LaY2Co4Sn2 in C2/m / SevenNet-l3i5 (machine-learned potential) / G_VRH 28.37 GPa / E_VRH 76.49 GPa / Voigt-Reuss-Hill Poisson ratio ν_VRH 0.348 / polycrystalline P-wave velocity 4.082 km s⁻¹ / aggregate shear-wave velocity V_S 1.971 km s⁻¹ / Debye temperature from elastic constants 243.2 K
LuCuO₃ in Pbcm / MACE-MPA-0 (machine-learned potential) / bulk modulus B_0 147 GPa
Pt₄Te in P4̄2₁c, same cell size and shape as Pt₄Se / DFT-LDA (remark: doubtful: the average over energy may be far from the value at the Fermi level itself, and can even change the other way) / DOS near E_F (about ±0.2 eV) 0.398 states/eV per atom
TaMo₃O₈ in R3̄ / r2SCAN meta-GGA / formation enthalpy -2.16 eV atom⁻¹